Simulation summary

At the optB88-vdW//rev-vdW-DF2 level, the reaction MoF5(g) + 5/2 CH3CH2OH(g) → Mo(s) + 5/2 CH3CHO(g) + 5 HF(g) (remark: this method missed its lab check, putting depositions too far uphill) shows an electronic energy of reaction of 3.13 eV, a free energy change of the reaction at 200 °C, 1 bar of each gas of 0.22 eV, a free energy change of the reaction at 300 °C, 1 bar of each gas of -0.31 eV and a free energy change of the reaction at 400 °C, 1 bar of each gas of -0.85 eV.
At the optB88-vdW//rev-vdW-DF2 level, the reaction RuCl4(g) + 2 H2(g) → Ru(s) + 4 HCl(g) (remark: this method missed its lab check, putting depositions too far uphill) shows an electronic energy of reaction of -1.63 eV, a free energy change of the reaction at 200 °C, 1 bar of each gas of -2.25 eV, a free energy change of the reaction at 300 °C, 1 bar of each gas of -2.38 eV and a free energy change of the reaction at 400 °C, 1 bar of each gas of -2.51 eV.